Ca3SnO4 (P21/m)
functional: DFT-r2SCAN
calculated least direct gap: 2.75 eV

ScIn₃Se₆ (Pmm2, orthorhombic)
functional: r2SCAN+rVV10
calculated least direct gap: 0.91 eV